Calculated properties

At the DFT-r2SCAN level, Cs2RbTlF6 [Fm-3m, cubic] (remark: without LO-TO splitting) shows a highest zone-center phonon of 480 cm⁻¹.
According to r2SCAN+rVV10, KLaTe2 [R-3m, rhombohedral] (remark: without LO-TO splitting) has a highest zone-center phonon of 150 cm⁻¹.
At the DFT-r2SCAN level, Ca2TiO4 [Pbca, orthorhombic] (remark: without LO-TO splitting) shows a highest zone-center phonon of 813 cm⁻¹.
At the r2SCAN+rVV10 level, Ge2TeI2 [R3m, rhombohedral] (remark: without LO-TO splitting) shows a highest zone-center phonon of 186 cm⁻¹.
According to r2SCAN+D4, LuSeCl [Pmmn, orthorhombic] (remark: without LO-TO splitting) has a highest zone-center phonon of 250 cm⁻¹.
According to r2SCAN+rVV10, Be(N3)Br [C2/c, monoclinic] (remark: without LO-TO splitting) has a highest zone-center phonon of 2392 cm⁻¹.
According to DFT-r2SCAN, LiPbSCl [P4/mmm, tetragonal] (remark: without LO-TO splitting) has a highest zone-center phonon of 172 cm⁻¹.
According to DFT-r2SCAN, KAlF4 [P2_1/c, monoclinic] (remark: without LO-TO splitting) has a highest zone-center phonon of 676 cm⁻¹.